DFT results

With r2SCAN+rVV10, we obtain for tetragonal (P42/nmc) ZrO2 with Nb on 12.5% of the cation sites and N on 6.25% of the anion sites (stress-free, one quasi-random Zr28Nb4O60N4 cell) an average Bader charge per Nb atom of 2.72 e, an average Bader charge per Zr atom of 2.69 e, an average Bader charge per O atom of -1.33 e and an average Bader charge per N atom of -1.54 e.

Calculations on Pca2₁ HfO2 with 3.12% Nb on cation sites and 1.56% N on anion sites (0 GPa, Hf31NbO63N quasirandom supercell, single configuration) with r2SCAN+rVV10 yield an average Bader charge per Nb atom of 2.78 e, an average Bader charge per Hf atom of 2.73 e, an average Bader charge per O atom of -1.36 e and an average Bader charge per N atom of -1.59 e.

With DFT-r2SCAN, we obtain for niobium(III) nitride (P-6m2) a mean net Bader charge per Nb atom of 1.58 e and a mean net Bader charge per N atom of -1.58 e.

With DFT-r2SCAN, we obtain for niobium subnitride (P-31m) a mean net Bader charge per Nb atom of 0.89 e and a mean net Bader charge per N atom of -1.78 e.

Calculations on Ca,Nb-codoped polar orthorhombic HfO2 (Pca2₁) with 3.12% Ca and 6.25% Nb on the cation sites (0 GPa, Hf29Nb2CaO64 quasirandom supercell, single configuration) with r2SCAN+rVV10 yield an average Bader charge per Nb atom of 2.88 e, an average Bader charge per Hf atom of 2.73 e, an average Bader charge per Ca atom of 1.58 e and an average Bader charge per O atom of -1.35 e.

Calculations on niobium- and nitrogen-doped Hf0.5Zr0.5O2 in the nonpolar Pbcn o-phase (12.5% of cation sites and 6.25% of anion sites, respectively) (0 GPa, Hf14Zr14Nb4O60N4 quasirandom supercell, single configuration) with r2SCAN+rVV10 yield an average Bader charge per Nb atom of 2.75 e, an average Bader charge per Hf atom of 2.73 e, an average Bader charge per Zr atom of 2.70 e, an average Bader charge per O atom of -1.35 e and an average Bader charge per N atom of -1.53 e.

Calculations on monoclinic (P21/c) Hf0.5Zr0.5O2 with Nb on 6.25% of cation sites and N on 3.12% of anion sites (0 GPa, Hf15Zr15Nb2O62N2 quasirandom supercell, single configuration) with r2SCAN+rVV10 yield an average Bader charge per Nb atom of 2.78 e, an average Bader charge per Hf atom of 2.72 e, an average Bader charge per Zr atom of 2.68 e, an average Bader charge per O atom of -1.34 e and an average Bader charge per N atom of -1.61 e.